| compound | case | theory | remark | result |
|---|---|---|---|---|
| amorphous Al2O3 film surface carrying 7.2 fluorine atoms per nm² | reaction Al* + 3 F* + 2 HBr(g) → Al vacancy + AlFBr2(g) + 2 HF(g) at a top Al atom (originally bonded to 2 O and 2 F), 1.11 nm² cell | RPBE//r²SCAN+rVV10 | r2SCAN+rVV10 missed its lab check on which materials etch; one patch of a glass that a learned potential made; the surface is metastable, as it has a lower form | overall reaction energy, normalised to the number of atoms removed 2.14 eV |
| S-doped InP (F-43m, 7.3×10²⁰ cm⁻³, 3.7% of P sites substituted) | periodic array of neutral dopants, at the undoped r2SCAN+rVV10 lattice, no spin-orbit coupling | HSE06 on r²SCAN geometries | this method missed its lab check; the sampled k-points may miss some valleys | optical band gap widening (undoped host, same electron concentration, jellium background) 1.085 eV; m*_opt (undoped host + jellium, same electron concentration) 0.271 m₀; unscreened ħω_p (undoped host, same electron count, jellium background) 1.92 eV |